Computed values

- Sr2ZrSnO6 in P21/c, (010) surface, 11.5 Å film: hybrid DFT (HSE06) surface energy 1.3 J/m2